Formula & Space group & System & experimental value & Functional & Result \\
\hline
LaScO3 (lanthanum scandate) & P3m1, no. 156 & - & LaScO3 (perovskite, Pnma): density 5.786 g/cm³ (from unit-cell volume) & DFT-PBE & a 3.706 angstrom; unit-cell edge length c 5.943 angstrom; D_calc 5.447 g cm⁻³; average nearest-neighbor distance 2.192 angstrom \\
Mg6SnS4Te3 & Immm, no. 71 & - & - & DFT-PBEsol & a 3.888 angstrom; b-axis lattice constant 5.743 angstrom; unit-cell edge length c 27.67 angstrom; D_calc 4.170 g cm⁻³; average nearest-neighbor distance 2.659 angstrom; min. Mg–1NN distance 2.554 angstrom \\
CuPt-type In0.5Ga0.5As & - & (0001) biaxial strain, ε = +2.4% & - & DFT-PBE & a 4.324 angstrom; unit-cell edge length c 20.50 angstrom; D_calc 5.019 g cm⁻³; average nearest-neighbor distance 2.561 angstrom; min. As–1NN distance 2.489 angstrom; d_max from As to its first coordination shell 2.680 angstrom \\
ZnSiN2 & R3m & - & - & DFT-PBEsol & a 3.058 angstrom; unit-cell edge length c 15.49 angstrom; D_calc 4.822 g cm⁻³; average nearest-neighbor distance 1.779 angstrom \\
PbPS3 & - & sheet & - & DFT-PBE & a 6.719 angstrom; average nearest-neighbor distance 2.245 angstrom; thickness d from the bottommost to the topmost atom 3.423 angstrom; min. S–1NN distance 2.051 angstrom; d_max from S to its first coordination shell 2.051 angstrom \\
KCsClI & P4/mmm, no. 123 & - & - & DFT-PBEsol & a 5.142 angstrom; unit-cell edge length c 6.856 angstrom; D_calc 3.063 g cm⁻³; average nearest-neighbor distance 3.428 angstrom; min. Cl–1NN distance 3.428 angstrom; d_max from Cl to its first coordination shell 3.636 angstrom \\
Zn2HfSnO6 & R3, no. 146 & (11-20) biaxial strain, ε = +1.6% & - & DFT-PBEsol & a 5.318 angstrom; unit-cell edge length c 14.41 angstrom; D_calc 7.511 g cm⁻³; average nearest-neighbor distance 2.002 angstrom; min. Zn–1NN distance 1.973 angstrom; d_max from Zn to its first coordination shell 2.018 angstrom \\
Sc2TiBiO6 & R3, no. 146 & - & - & DFT-PBE & a 5.500 angstrom; unit-cell edge length c 14.56 angstrom; D_calc 5.780 g cm⁻³; average nearest-neighbor distance 2.056 angstrom \\